Calculated properties

Cs4Sb2IBrCl10 (P4mm), (201) facet
functional: r2SCAN
remark: may be polar
E_surf: 0.11 J/m²

SnPb2CaTe4 (P4/mmm), (201) facet
functional: r2SCAN+rVV10
E_surf: 0.47 J/m²

tungsten tetraboride (P6_3/mmc), (10-11) facet
functional: r2SCAN
E_surf: 3.05 J/m²

Li2MnO2 (I-42d), (102) surface
functional: r2SCAN
remark: perhaps lowered by a distortion
E_surf: 0.53 J/m²

chalcopyrite CuGaS2 (I-42d), (111) surface
functional: r2SCAN
remark: may be polar
E_surf: 0.74 J/m²

Al2Ge2TeSe (R3m), (11-20) facet
functional: r2SCAN+rVV10
E_surf: 0.86 J/m²

Zn3Mg5CaP6 (P31m), (2-1-11) facet
functional: r2SCAN
E_surf: 0.60 J/m²

AlRu3Cr2 (P-3m1), (11-21) facet
functional: PBEsol
E_surf: 2.92 J/m²

Sn5In3Li3 (P-43m), (111) facet
functional: r2SCAN+rVV10
E_surf: 0.63 J/m²

Pb2AsI (R-3m), (10-17) facet
functional: r2SCAN+rVV10
E_surf: 0.38 J/m²

KTlBr4 (Pnna), (120) surface
functional: r2SCAN+rVV10
E_surf: 0.19 J/m²

LuSbO4 (P2/c), (10-1) surface
functional: r2SCAN
E_surf: 1.34 J/m²

GaIr2OsMn4 (P4/mmm), (113) facet
functional: r2SCAN
E_surf: 2.14 J/m²

Zn3Be3P4 (P-43m), (321) facet
functional: r2SCAN
E_surf: 0.07 J/m²

GaLi5S4 (P-42m), (100) facet
functional: r2SCAN
E_surf: 0.26 J/m²

W3AlN5 (Pmn2_1), (021) facet
functional: r2SCAN
E_surf: 2.53 J/m²

Mn5W8Ti2 (P4_2/mnm), (001) facet
functional: r2SCAN
E_surf: 3.04 J/m²

TiGeO3 (R-3), (0001) facet
functional: r2SCAN+rVV10
E_surf: 0.14 J/m²

ZrMn2Fe6 (I41/amd), (213) surface
functional: r2SCAN
E_surf: 2.00 J/m²

Ti2Cu3TlS5 (Cmcm), (001) facet
functional: r2SCAN
E_surf: 0.40 J/m²

MnHfAs (Pnma), (112) facet
functional: r2SCAN
E_surf: 1.50 J/m²

alpha-PbO2-type germanium(IV) oxide (Pbcn), (011) facet
functional: r2SCAN
E_surf: 1.43 J/m²

SnCa2S4 (P2_1/m), (100) facet
functional: r2SCAN+rVV10
E_surf: 0.01 J/m²

monoclinic zirconium(IV) oxide, (111) facet
functional: r2SCAN
E_surf: 1.35 J/m²
observed: ZrO2 (monoclinic, P21/c): mean surface energy = 3.4 J/m² (surface enthalpy, anhydrous surface, averaged over facets, calorimetry on nanoparticles)

Fe5Ti4Gd (P4/m), (211) facet
functional: r2SCAN
E_surf: 1.70 J/m²

ZnGe2(NH3)2(CH3)2SeS3 (P1), (1-10) facet
functional: r2SCAN
remark: perhaps lowered by a distortion
E_surf: 0.14 J/m²

keutschite (Cu2AgAsS4), (213) facet
functional: r2SCAN+rVV10
remark: may be polar
E_surf: 0.54 J/m²

FeCuYSrO5 (P4mm), (100) facet
functional: r2SCAN+U
E_surf: 1.32 J/m²

Ni4Si3 (I-43d), (611) facet, no spin
functional: r2SCAN
remark: perhaps lowered by a distortion
E_surf: 1.02 J/m²

B3O3N (R32), (01-12) facet
functional: r2SCAN
E_surf: 0.61 J/m²

Al6Ir7Mn3 (P4mm), (001) facet
functional: r2SCAN
E_surf: 1.76 J/m²

SnZnRu3FeMoNb (P4/nmm), (201) facet
functional: PBEsol
E_surf: 2.42 J/m²